DFT results

Formula	Symmetry	System	Theory	Remark	Result
bronze-phase titania	-	H_i center	r2SCAN with HSE06 band edges	further charges may be stable	N_unpaired (q = +1) 0.00; N_unpaired (q = 0) 1
2H-tungsten telluride	-	F_Te center	r2SCAN+rVV10 with HSE06 band edges	-	N_unpaired (q = +1) 0.00; N_unpaired (q = 0) 1; N_unpaired (q = -1) 0.00
Rb2Pt3S4	Fmmm	Rb on Pt's site, site 8e at 0.25 0.25 0	r2SCAN+rVV10 with HSE06 band edges	further charges may be stable	N_unpaired (q = 0) 1; N_unpaired (q = -1) 0.00
Sr6YAl(BO3)6	R-3	Zr on Y's site	r2SCAN with HSE06 band edges	-	N_unpaired (q = +1) 0.00; N_unpaired (q = 0) 1; N_unpaired (q = -1) 0.00; N_unpaired (q = -2) 1; N_unpaired (q = -3) 0.00
CuPt-type In0.5Ga0.5P	-	P_In center	r2SCAN with HSE06 band edges	further charges may be stable	N_unpaired (q = +2) 0.00; N_unpaired (q = +1) 1; N_unpaired (q = 0) 0.00
Sr2Sc2(B2O5)(BO3)2	P-1	O_i center	r2SCAN with HSE06 band edges	further charges may be stable	N_unpaired (q = 0) 0.00; N_unpaired (q = -1) 1; N_unpaired (q = -2) 0.00
NbO(AsO4)	P4/n	V_As center	r2SCAN with HSE06 band edges	further charges may be stable	N_unpaired (q = +3) 0.00; N_unpaired (q = +2) 1; N_unpaired (q = 0) 1; N_unpaired (q = -1) 2; N_unpaired (q = -2) 1; N_unpaired (q = -3) 0.00
Li2CaGeO4	I-42m	Ge on Li's site	r2SCAN with HSE06 band edges	-	N_unpaired (q = +3) 0.00; N_unpaired (q = +2) 1; N_unpaired (q = +1) 0.00; N_unpaired (q = 0) 1; N_unpaired (q = -1) 0.00; N_unpaired (q = -2) 1
Bi2O2(SO4)	C2/c	Mg_Bi center	r2SCAN with HSE06 band edges	-	N_unpaired (q = +2) 1; N_unpaired (q = +1) 0.00; N_unpaired (q = -1) 0.00
Rb6InP3S14	C2/c	Br_S center, 8f site at (0.07, 0.05, 0.35)	r2SCAN+rVV10 with HSE06 band edges	-	N_unpaired (q = +1) 0.00; N_unpaired (q = 0) 1; N_unpaired (q = -1) 0.00
Ca4AsPO	I4mm	C on As's site	r2SCAN with HSE06 band edges	-	N_unpaired (q = +1) 2; N_unpaired (q = 0) 1; N_unpaired (q = -1) 0.00
rhombohedral aluminium carbide	-	V_Al center, direct coordinates 0 0 0.29, Wyckoff symbol 6c	r2SCAN with HSE06 band edges	-	N_unpaired (q = -2) 1; N_unpaired (q = -3) 0.00
Ca2Pt3O8	R-3m	F_O center, site multiplicity 18, Wyckoff letter h, frac. coords 0.15 0.85 0.24	r2SCAN with HSE06 band edges	-	N_unpaired (q = +1) 0.00; N_unpaired (q = 0) 1; N_unpaired (q = -1) 0.00
ScF3	Pm-3m	Al on Sc's site	r2SCAN with HSE06 band edges	-	N_unpaired (q = +1) 1; N_unpaired (q = 0) 0.00
2H-tin(IV) sulfide	-	S_Sn center	r2SCAN+rVV10 with HSE06 band edges	further charges may be stable	N_unpaired (q = +1) 1; N_unpaired (q = 0) 0.00
Ag2CdSiSe4	I-42m	N_Se center	r2SCAN+rVV10 with HSE06 band edges	further charges may be stable	N_unpaired (q = 0) 1; N_unpaired (q = -1) 0.00